In2PbF4 (I4/mmm), 2D sheet, 4 layers
functional: vdW-DF3-opt1
calculated band gap: 1.33 eV

Cs2RbAsF6 (Fm-3m)
functional: optB88-vdW
calculated band gap: 4.50 eV

KGaS2 (Pna21)
functional: HSE06 hybrid DFT
calculated band gap: 3.87 eV

Ta2NbWC4 (R3m), (11-20) facet, 7.8 Å film
functional: r2SCAN meta-GGA
calculated band gap: 0.00 eV

YHf4Ru5 (P4/mmm), (110) surface, 9.1 Å film
functional: HSE03
calculated band gap: 0.00 eV

AuCu5 (P-62m)
functional: HSE06 hybrid DFT
calculated band gap: 0.00 eV

In2Ga2SeS3 (Fmm2)
functional: HSE06 hybrid DFT
calculated band gap: 0.41 eV

Sr2TeBr2 (P-3m1), (11-20) facet, 9.5 Å film
functional: TASK
calculated band gap: 4.53 eV

PtSSe (Cm), 2D sheet, 2 layers
functional: optB88-vdW
calculated band gap: 0.81 eV

CaPdBi, slab cut parallel to the (100) plane, about 11 Å thick (on the ordered crystal's own axes), with In for the outermost Bi
functional: HSE12
calculated band gap: 0.00 eV

HfZrTiPtS8 (P2/m)
functional: DFT-LDA
calculated band gap: 0.36 eV

Sb2SnTeSe4 (P1)
functional: SCAN0
calculated band gap: 2.67 eV

Ba4PBiO (I4mm), (100) facet, 5.1 Å film
functional: r2SCAN meta-GGA
calculated band gap: 0.79 eV

BeZn3SeTe3 (Cm)
functional: HISS
calculated band gap: 2.35 eV

Au2Ag8In (C2/m), (001) facet, 6.2 Å film
functional: HISS
calculated band gap: 0.00 eV

NbCuAl (I4mm), (110) facet, 4.1 Å film
functional: r2SCAN meta-GGA
calculated band gap: 0.00 eV